Computed values

compound, symmetry, case, theory, remark, result, lab value
Cs2TiSe3, Cmcm, "+2% biaxial strain in the (010) plane, other dimensions held", LAK, -, calculated minimum direct band gap 1.558 eV, -
LiIrS2, R-3m, -, HSE, -, V/N 16 Å³ per atom, -
cubic Ti3Bi, No. 223, -, WC, -, density of electronic states g(E) within roughly 0.2 eV on either side of the Fermi level 1.788 states/eV per atom, -
rhombohedral hafnium(IV) selenide, No. 166, 1 GPa, r2SCAN+D3(BJ), -, V/N 25 Å³ per atom, -
triclinic ordered Ba2Sn0.5Ge0.5Se0.5S3.5, No. 1, -, r²SCAN, -, mean high-frequency relative permittivity 4.657; zero-frequency electronic refractive index (directional average) 2.158, -
rhombohedral Zr2SiN, No. 166, -, r²SCAN, -, V/N 16 Å³ per atom, -
Cs2Li2TiTe4, C222, -, MS2, doubtful: it includes the strain energy of another functional's geometry, formation enthalpy -1.1 eV atom⁻¹, -
hexagonal HfZr2, No. 191, (0001) in-plane biaxial strain of -0.5%, rev-vdW-DF2, without LO-TO splitting, maximum zone-center phonon frequency (no LO-TO splitting) 170 cm⁻¹, -
V6C3N, R3, -, GGA-PBEsol, -, incompressibility 285 GPa, -
cubic AuAgSn, No. 216, -, r²SCAN, -, incompressibility 85 GPa, -
rhombohedral Sc5N4, No. 166, -, r2SCAN+D3(BJ), -, unit-cell edge length a 3.190 Å; c-axis lattice parameter 39.07 Å; density 4.064 g/cm3; average nearest-neighbour interatomic distance 2.184 Å, -
rhombohedral strontium carbonate, No. 160, uniaxial strain ε = +2% along [1-100], r²SCAN, -, unit-cell edge length a 5.204 Å; c-axis lattice parameter 8.341 Å; density 3.806 g/cm3; average nearest-neighbour interatomic distance 1.538 Å; distance from strontium to the closest atom in its first coordination shell 2.548 Å; d_max from Sr to its first coordination shell 2.758 Å, "unstrained SrCO3 (strontianite, Pnma): density = 3.8 g/cm³ (specific gravity)"